We ran DFT-r2SCAN on a Zr$_4$TaAl$_3$(210) slab in I4/mcm and found that its work function is 4.0 eV.